## θ-Al2O3 (C2/m), interstitial S, in the lowest form on its migration path
DFT-r2SCAN results
remark: not checked against measurements
lowest eigenvalue of the elastic dipole tensor in charge state 0 (positive for lattice expansion): 12.7 eV
intermediate principal elastic dipole component, charge 0 (sign convention: positive = expansive): 16.6 eV
largest eigenvalue of the defect force-dipole tensor at charge 0 (positive when the defect expands the lattice): 35.3 eV

## baddeleyite-type hafnia, pair made of Ti replacing Hf and Ba replacing Hf, in its lowest form at each charge
DFT-r2SCAN results
remark: the supercell may bias an open shell's anisotropy; not checked against measurements
lowest principal value of the force dipole tensor at defect charge q = -3, Fermi level at the top of the valence band (positive when it dilates the crystal): 17.4 eV
P$_2$ (principal elastic dipole components ordered P$_1$ ≤ P$_2$ ≤ P$_3$, positive = expansive), q = -3, E$_F$ = E$_{VBM}$: 21.9 eV
highest principal component of the elastic dipole tensor, P$_{max}$ (charge state -3, Fermi level at the valence band maximum, positive for expansion of the host): 44.2 eV

## 4H-silicon carbide (P6$_3$mc), pair made of a native C interstitial and Ga replacing Si, in its lowest form at each charge
DD-r2SCAN results
remark: not checked against measurements
lowest eigenvalue of the elastic dipole tensor in charge state 0 (positive for lattice expansion): 13.2 eV
intermediate principal elastic dipole component, charge 0 (sign convention: positive = expansive): 16.8 eV
largest eigenvalue of the defect force-dipole tensor at charge 0 (positive when the defect expands the lattice): 35.5 eV

## Si (silicon), pair made of a substitutional Se atom and a substitutional In atom, in its lowest form at each charge
DD-r2SCAN results
lowest eigenvalue of the elastic dipole tensor in charge state 0 (positive for lattice expansion): 5.7 eV
intermediate principal elastic dipole component, charge 0 (sign convention: positive = expansive): 11.4 eV
largest eigenvalue of the defect force-dipole tensor at charge 0 (positive when the defect expands the lattice): 11.4 eV

## alpha-quartz silica (P3$_2$21), pair made of a Si-site vacancy and an O-site vacancy, in its lowest form at each charge
HSEsol results
remark: depends on the cell's size; not checked against measurements
lowest eigenvalue of the elastic dipole tensor in charge state 0 (positive for lattice expansion): -31.4 eV
intermediate principal elastic dipole component, charge 0 (sign convention: positive = expansive): -7.4 eV
largest eigenvalue of the defect force-dipole tensor at charge 0 (positive when the defect expands the lattice): 14.1 eV

## AlN (aluminum nitride), pair made of an interstitial H atom and Sc replacing Al, in its lowest form at each charge
DFT-HSE06 results
remark: not checked against measurements
lowest principal value of the force dipole tensor at defect charge q = -1, Fermi level at the top of the valence band (positive when it dilates the crystal): 8.2 eV
P$_2$ (principal elastic dipole components ordered P$_1$ ≤ P$_2$ ≤ P$_3$, positive = expansive), q = -1, E$_F$ = E$_{VBM}$: 16.3 eV
highest principal component of the elastic dipole tensor, P$_{max}$ (charge state -1, Fermi level at the valence band maximum, positive for expansion of the host): 19.1 eV

## monoclinic zirconium dioxide, pair made of an interstitial F atom and Cl replacing O, in its lowest form at each charge
DFT-HSE06 results
remark: the supercell may bias an open shell's anisotropy; not checked against measurements
lowest principal value of the force dipole tensor at defect charge q = -1, Fermi level at the top of the valence band (positive when it dilates the crystal): 9.2 eV
P$_2$ (principal elastic dipole components ordered P$_1$ ≤ P$_2$ ≤ P$_3$, positive = expansive), q = -1, E$_F$ = E$_{VBM}$: 12.2 eV
highest principal component of the elastic dipole tensor, P$_{max}$ (charge state -1, Fermi level at the valence band maximum, positive for expansion of the host): 18.3 eV

## ZnO (zinc oxide), pair made of Sn replacing Zn and Si replacing Zn, in its lowest form at each charge
DD-r2SCAN results
remark: not checked against measurements
lowest principal value of the force dipole tensor at defect charge q = +2, Fermi level at the top of the valence band (positive when it dilates the crystal): 7.1 eV
P$_2$ (principal elastic dipole components ordered P$_1$ ≤ P$_2$ ≤ P$_3$, positive = expansive), q = +2, E$_F$ = E$_{VBM}$: 7.4 eV
highest principal component of the elastic dipole tensor, P$_{max}$ (charge state +2, Fermi level at the valence band maximum, positive for expansion of the host): 15.2 eV

## GaN (gallium nitride), pair made of a Ga-site vacancy and F replacing N, in its lowest form at each charge
DFT-r2SCAN results
remark: not checked against measurements
lowest eigenvalue of the elastic dipole tensor in charge state 0 (positive for lattice expansion): 2.8 eV
intermediate principal elastic dipole component, charge 0 (sign convention: positive = expansive): 5.4 eV
largest eigenvalue of the defect force-dipole tensor at charge 0 (positive when the defect expands the lattice): 6.6 eV

## ordered Hf$_{0.5}$Zr$_{0.5}$O$_2$ (Pc), pair made of an O-site vacancy and La replacing Hf, an ordered alloy, in its lowest form at each charge
DFT-r2SCAN results
remark: the supercell may bias an open shell's anisotropy; not checked against measurements
lowest eigenvalue of the elastic dipole tensor in charge state 0 (positive for lattice expansion): 10.2 eV
intermediate principal elastic dipole component, charge 0 (sign convention: positive = expansive): 12.6 eV
largest eigenvalue of the defect force-dipole tensor at charge 0 (positive when the defect expands the lattice): 14.5 eV

## rhombohedral LaAlO3 (R-3c), F on O's site next to a vacancy of Al, in its lowest form at each charge
DFT-HSE06 results
remark: rough, as the host's stress is far from linear; not checked against measurements
lowest principal value of the force dipole tensor at defect charge q = -2, Fermi level at the top of the valence band (positive when it dilates the crystal): 6.8 eV
P$_2$ (principal elastic dipole components ordered P$_1$ ≤ P$_2$ ≤ P$_3$, positive = expansive), q = -2, E$_F$ = E$_{VBM}$: 9.8 eV
highest principal component of the elastic dipole tensor, P$_{max}$ (charge state -2, Fermi level at the valence band maximum, positive for expansion of the host): 11.0 eV

## beta-gallium(III) oxide, pair made of Hf replacing Ga and Be replacing Ga, in its lowest form at each charge
DFT-HSE06 results
remark: not checked against measurements
lowest eigenvalue of the elastic dipole tensor in charge state 0 (positive for lattice expansion): -2.2 eV
intermediate principal elastic dipole component, charge 0 (sign convention: positive = expansive): -1.3 eV
largest eigenvalue of the defect force-dipole tensor at charge 0 (positive when the defect expands the lattice): -0.4 eV

## zircon-type hafnium silicate, pair made of La replacing Hf and F replacing O, in its lowest form at each charge
DD-r2SCAN results
remark: not checked against measurements
lowest eigenvalue of the elastic dipole tensor in charge state 0 (positive for lattice expansion): 24.9 eV
intermediate principal elastic dipole component, charge 0 (sign convention: positive = expansive): 26.8 eV
largest eigenvalue of the defect force-dipole tensor at charge 0 (positive when the defect expands the lattice): 29.6 eV

## zircon-type ZrSiO$_4$, pair made of an interstitial H atom and Y replacing Zr, in its lowest form at each charge
DD-r2SCAN results
remark: not checked against measurements
lowest eigenvalue of the elastic dipole tensor in charge state 0 (positive for lattice expansion): 11.4 eV
intermediate principal elastic dipole component, charge 0 (sign convention: positive = expansive): 13.2 eV
largest eigenvalue of the defect force-dipole tensor at charge 0 (positive when the defect expands the lattice): 18.0 eV